Simulation summary

| formula | space group | case | theory | remark | result |
|---|---|---|---|---|---|
| CuSn$_{3}$O$_{4}$ | P4mm | in the CdSn$_{3}$O$_{4}$ lattice | DFT (LDA) | - | electronic DOS in a window of about ±0.2 eV centered on the Fermi energy 0.228 states/eV per atom |
| YInAlN3 | P21 | +1.2% shear strain between [100] and [010] | PBE0 | - | calculated band gap E$_{g}$ 3.91 eV |
| Bi$_{4}$SeS | P3m1 | - | rev-vdW-DF2 | - | formation energy per atom -0.19 eV per atom |
| ScYN$_{2}$ | R-3m | - | SCAN | - | cell volume per atom 13.0 A^3/atom |
| RuHfSn₂O₆ | C2/m | - | MACE-MPA-0 (machine-learned potential) | without LO-TO splitting | highest optical phonon frequency at Γ 719 cm-1 |
| berlinite (AlPO4) | P3121 | -0.8% biaxial strain in the (0001) plane | PBE0@PBE | - | calculated min. direct gap 8.514 eV |
| GeSc$_{2}$S$_{2}$Te$_{2}$ | R3m | - | rev-vdW-DF2 | - | electronic DOS in a window of about ±0.2 eV centered on the Fermi energy 0.933 states/eV per atom |
| SnTiO$_{2}$Te | Pmm2 | P = 5 GPa | DFT-PBEsol | - | electronic DOS in a window of about ±0.2 eV centered on the Fermi energy 0.073 states/eV per atom |
| Ge$_{3}$Si$_{3}$N$_{8}$ | C2 | strained +1.5% in shear between [010] and [001] | HSE06@PBE | - | calculated band gap E$_{g}$ 4.67 eV |
| MgZn$_{2}$SeTe$_{2}$ | P3m1 | - | DFT-PBE | - | cell volume per atom 28.9 A^3/atom |
| ReSSe | P6$_{3}$mc | - | PBE+D3(BJ) | - | electronic DOS in a window of about ±0.2 eV centered on the Fermi energy 0.731 states/eV per atom; shear modulus (VRH average) 33.45 GPa; VRH-averaged elastic modulus E 83.57 GPa; elastic stiffness coefficient c$_{11}$ 141.6 GPa; elastic stiffness coefficient c$_{12}$ 10.08 GPa; elastic stiffness coefficient c$_{13}$ 36.95 GPa |
| monoclinic Al<sub>2</sub>GaInSe<sub>6</sub> | Cm | +2.4% biaxial strain in the (001) plane, other dimensions held | DFT-PBE | doubtful | hole eff. mass (directional harmonic avg.) 0.770 m_0 |
| Zn$_{3}$PSb | Pmm2 | (001)-plane biaxial strain: +2.4%, cell clamped out of plane | DFT-PBEsol | - | electronic DOS in a window of about ±0.2 eV centered on the Fermi energy 0.189 states/eV per atom; average in-plane stress (tensile positive) 3.047 GPa |
| Mo$_{2}$SSe$_{2}$Te | P3m1 | P = 6 GPa | PBE+D3(BJ) | - | cell volume per atom 18.5 A^3/atom |
| Sr$_{7}$CaHf$_{8}$O$_{24}$ | Pm-3m | - | MACE-MPA-0 (machine-learned potential) | - | minimum optical phonon frequency ω$_{min}$ at the Γ point (imaginary modes negative) -175.7 cm-1 |
| Li$_{3}$NbTe$_{3}$S | R3m | - | DFT-PBE | - | calculated min. direct gap 1.962 eV |
| sinoite (Si$_{2}$N$_{2}$O) | - | uniaxially strained by +1.2% along [010] | DFT-PBE | - | calculated band gap E$_{g}$ 4.89 eV |
| NbSi3C2Ge2 | P3m1 | at 2 GPa | DFT-PBEsol | - | calculated band gap E$_{g}$ 0.00 eV |
| CaLa$_{2}$SnO$_{6}$ | R-3 | - | DFT-PBE | - | formation energy per atom -2.84 eV per atom |
| Ba3TaTi2O9 | P4/mmm | -1.5% uniaxial strain along [110] | MACE-MPA-0 (machine-learned potential) | - | cell volume per atom 13.6 A^3/atom |
| InPb$_{2}$NbO$_{6}$ | P4/mmm | - | DFT-PBEsol | - | formation energy per atom -1.79 eV per atom |
| Mg$_{2}$Cd$_{2}$Se$_{3}$Te | Pmm2 | - | DFT-PBE | - | Debye temperature Θ$_{D}$ from the average sound velocity 196.6 K |
| Cd$_{2}$HgSTe$_{2}$ | Imm2 | uniaxially strained by +1.6% along [001] | DFT-r2SCAN | - | cell volume per atom 32.0 A^3/atom |
| Mg₆SeSTe₄ | P3 | - | SevenNet-l3i5 (machine-learned potential) | - | shear modulus (VRH average) 14.09 GPa; VRH-averaged elastic modulus E 37.30 GPa; elastic stiffness coefficient c$_{11}$ 55.93 GPa; elastic stiffness coefficient c$_{12}$ 28.67 GPa; elastic stiffness coefficient c$_{13}$ 22.97 GPa; elastic stiffness coefficient c$_{33}$ 56.58 GPa |